Simulation summary

B1 Be4 (P4/nmm); revTPSS; single-crystal elastic constant C33 308 GPa; single-crystal elastic constant C44 175 GPa; single-crystal elastic constant C66 108 GPa
Ce1 Co1 In5 (P4/mmm); r2SCAN+rVV10; single-crystal elastic constant C33 135 GPa; single-crystal elastic constant C44 41.0 GPa; single-crystal elastic constant C66 46.4 GPa